Calculated properties

crystal  system  theory  remark  result
one In atom on free-standing monolayer h-BN with a six-atom hole (one ring) whose 6 rim atoms each carry one H  where it lands  r²SCAN+rVV10  this method missed its lab check  out-of-plane distance from the center plane of the sheet 2.45 Å
one Rh atom on free-standing monolayer 1H-MoS2 with a vacancy of one Mo and all its six S neighbours  where it lands  r²SCAN+rVV10  this method missed its lab check  out-of-plane distance from the center plane of the sheet 0.00 Å
one Mn atom on free-standing single-layer h-BN with one missing B atom, under 6% biaxial tensile strain  at the transition state for passing through  r²SCAN+rVV10  -  out-of-plane distance from the center plane of the sheet 0.00 Å; net atomic charge of Mn from Bader analysis 1.52 e; Hirshfeld spin population of Mn, N↑ − N↓ 3.63 μB; M_tot 4 μB; shortest Mn-N distance 1.82 Å; deformation energy of the sheet 0.55 eV
single Pt adatom on a free-standing pristine InSe monolayer  where it lands  r²SCAN+rVV10  this method missed its lab check  out-of-plane distance from the center plane of the sheet 2.56 Å
single Mn atom on free-standing graphene with a C monovacancy whose 3 edge atoms are substituted by N  where it lands  r²SCAN+rVV10  this method missed its lab check  out-of-plane distance from the center plane of the sheet 1.51 Å
one Li atom on free-standing monolayer 1H-MoS2 with one Mo vacancy  at its deepest site  r²SCAN+rVV10  -  out-of-plane distance from the center plane of the sheet 0.00 Å; net atomic charge of Li from Bader analysis 0.88 e; Hirshfeld spin population of Li, N↑ − N↓ 0.01 μB; M_tot 1 μB; shortest Li-S distance 2.50 Å; shortest Li-Mo distance 3.20 Å
one Pd atom on unsupported 1H-MoS2 monolayer with three S columns removed around a single ring  where it lands  r²SCAN+rVV10  this method missed its lab check  out-of-plane distance from the center plane of the sheet 1.73 Å
one Xe atom on free-standing pristine hexagonal bilayer SiO2  in its well within the opening  r²SCAN+rVV10  -  vertical distance from the central plane of the sheet 0.00 Å; net atomic charge of Xe from Bader analysis 0.05 e; nearest-neighbour Xe(guest)–O(sheet) separation 3.16 Å; nearest-neighbour Xe(guest)–Si(sheet) separation 3.47 Å; pore expansion ⟨Δr∥⟩ (mean in-plane displacement of the nearest atoms, positive away from the guest) 0.04 Å; maximum displacement magnitude u_max among sheet atoms 0.13 Å
lone nickel (Ni) atom on free-standing pristine graphene, lattice stretched 6% in both in-plane directions  at the transition state for passing through  r²SCAN+rVV10  -  out-of-plane distance from the center plane of the sheet 0.66 Å; net atomic charge of Ni from Bader analysis 0.63 e; Hirshfeld spin population of Ni, N↑ − N↓ 0.00 μB; M_tot 0 μB; shortest Ni-C distance 1.78 Å; deformation energy of the sheet 5.79 eV
single Sb atom on freestanding pristine monolayer TaS2 in the 1H phase  at the transition state for passing through  rev-vdW-DF2  -  out-of-plane distance from the center plane of the sheet 0.87 Å; net atomic charge of Sb from Bader analysis 0.54 e; Hirshfeld spin population of Sb, N↑ − N↓ 0.00 μB; M_tot 0 μB; shortest Sb-S distance 2.38 Å; shortest Sb-Ta distance 2.70 Å
one Kr atom on free-standing monolayer h-BN with a four-atom hole (one N and its three neighbours) whose 6 rim atoms are replaced by O  at the transition state for passing through  r²SCAN+rVV10  -  vertical distance from the central plane of the sheet 0.07 Å; radial distance from the surface normal through the defect centre 0.04 Å; net atomic charge of Kr from Bader analysis 0.02 e; nearest-neighbour Kr(guest)–O(sheet) separation 2.69 Å; pore expansion ⟨Δr∥⟩ (mean in-plane displacement of the nearest atoms, positive away from the guest) 0.09 Å; maximum displacement magnitude u_max among sheet atoms 0.71 Å
one Rh atom on free-standing graphene with a four-atom hole (one C and its three neighbours)  where it lands  r²SCAN+rVV10  this method missed its lab check  out-of-plane distance from the center plane of the sheet 0.00 Å
lone aluminum adatom on suspended monolayer graphene with a carbon monovacancy  where it lands  r²SCAN+rVV10  this method missed its lab check  out-of-plane distance from the center plane of the sheet 1.12 Å
Pt adatom on freestanding pristine h-BN monolayer, biaxially stretched by 6%  at the transition state for passing through  r²SCAN+rVV10  -  out-of-plane distance from the center plane of the sheet 1.23 Å; net atomic charge of Pt from Bader analysis -0.16 e; Hirshfeld spin population of Pt, N↑ − N↓ 0.00 μB; M_tot 0 μB; shortest Pt-B distance 1.98 Å; shortest Pt-N distance 2.06 Å
one Au atom on free-standing monolayer 1H-WS2 with one W vacancy  where it lands  r²SCAN+rVV10  this method missed its lab check  out-of-plane distance from the center plane of the sheet 0.57 Å
atomic chlorine (one atom) on a freestanding monolayer h-BN nanosheet with a single B-site vacancy  where it lands  r²SCAN+rVV10  -  vertical distance from the central plane of the sheet 1.85 Å; net atomic charge of Cl from Bader analysis 0.05 e; magnetic moment in the PAW sphere of Cl 0.00 μB; nearest-neighbour Cl(guest)–N(sheet) separation 1.71 Å; maximum displacement magnitude u_max among sheet atoms 0.84 Å; net spin magnetisation 0.00 μB
one K atom on free-standing monolayer 1H-MoS2 with a 21.8° tilt boundary of pentagons and heptagons, with S-S bonds  where it lands  r²SCAN+rVV10  this method missed its lab check  out-of-plane distance from the center plane of the sheet 3.86 Å
single Br atom on freestanding graphene with a pore formed by removing one C₆ ring and replacing the 6 edge atoms with O  at the transition state for passing through  r²SCAN+rVV10  -  vertical distance from the central plane of the sheet 0.00 Å; net atomic charge of Br from Bader analysis -0.08 e; magnetic moment in the PAW sphere of Br 0.61 μB; nearest-neighbour Br(guest)–O(sheet) separation 2.84 Å; maximum displacement magnitude u_max among sheet atoms 0.04 Å; sheet deformation energy 0.04 eV
lone Pd atom on a free-standing graphene membrane with a 21.8° tilt grain boundary consisting of pentagons and heptagons  where it lands  r²SCAN+rVV10  this method missed its lab check  out-of-plane distance from the center plane of the sheet 2.03 Å
one Ga atom on free-standing pristine graphene  at the transition state for passing through  r²SCAN+rVV10  -  out-of-plane distance from the center plane of the sheet 1.36 Å; net atomic charge of Ga from Bader analysis 1.03 e; Hirshfeld spin population of Ga, N↑ − N↓ 0.49 μB; M_tot 1 μB; shortest Ga-C distance 1.95 Å; deformation energy of the sheet 13.08 eV
one Ni atom on free-standing monolayer 1H-MoS2 with one Mo vacancy  at the transition state for passing through  r²SCAN+rVV10  -  out-of-plane distance from the center plane of the sheet 0.00 Å; net atomic charge of Ni from Bader analysis 0.59 e; Hirshfeld spin population of Ni, N↑ − N↓ 0.00 μB; M_tot 0 μB; shortest Ni-S distance 2.21 Å; shortest Ni-Mo distance 2.75 Å
one Ru atom on free-standing monolayer 1H-WS2 with two neighbouring empty S columns  at the transition state for passing through  r²SCAN+rVV10  -  out-of-plane distance from the center plane of the sheet 0.34 Å; net atomic charge of Ru from Bader analysis -0.43 e; shortest Ru-W distance 2.33 Å; deformation energy of the sheet 3.86 eV
Al single atom + 2 V_Se2 (adjacent columns) in free-standing 1H-MoSe2 monolayer  at the transition state for passing through  r²SCAN+rVV10  -  out-of-plane distance from the center plane of the sheet 1.31 Å; net atomic charge of Al from Bader analysis 1.47 e; Hirshfeld spin population of Al, N↑ − N↓ 0.09 μB; M_tot 1 μB; shortest Al-Se distance 2.38 Å; shortest Al-Mo distance 2.48 Å
single Co adatom on substrate-free graphene with a Stone-Wales defect  where it lands  r²SCAN+rVV10  this method missed its lab check  out-of-plane distance from the center plane of the sheet 1.49 Å